First-principles data

Formula, Space group, Case, Method, Calculated VBM–CBM gap [eV]
Cu2B2S3Se, Pc, under uniaxial strain of -1.5% in the [100] direction, LDA, 1.59
AgC2N3, Pnma, +3% biaxial strain in the (001) plane, HSE06, 4.95